Q: What does PBE+D3(BJ) give for Bi$_{2}$SbAsSeTe$_{5}$ (Pm, no. 6)?
A: The ΔH$_{mix}$ relative to Bi$_{2}$Sb$_{2}$SeTe$_{5}$ (P2/m) and Bi$_{2}$As$_{2}$SeTe$_{5}$ (P2/m) is -1.586 meV/atom.